DFT results

r2SCAN+rVV10 run on NbTe2I2 (C2/m), (021) surface finished: surface energy = 0.2 J/m2
r2SCAN+rVV10 run on Ta3WS8 (Ama2) finished: density = 6.99 g/cm³, energy above competing phases = 30 meV/atom, cohesive energy = 5.94 eV/atom, states at Fermi level = 0.23 per eV per atom
r2SCAN run on Ni2Ir (Immm) finished: formation energy = 0.0 eV/atom
r2SCAN run on Sc2CO (Fd-3m), (100) surface (remark: on (100), with the saddle 0.32 eV below the gas) finished: barrier to splitting gaseous NH3 in r2SCAN = 0.00 eV
r2SCAN run on FeCoBe2 (I4/mmm) finished: density = 5.81 g/cm³, energy above competing phases = 124 meV/atom, cohesive energy = 4.34 eV/atom, states at Fermi level = 0.50 per eV per atom
r2SCAN run on triclinic Bi4Ru6O19 (#1) finished: largest atomic moment = 0.92 μB, magnetisation = 0.00 T
r2SCAN run on NaCl-type ScC finished: bulk modulus = 161 GPa
r2SCAN run on Ti12Co13ZnAl33 (P4/mmm) finished: bulk modulus = 147 GPa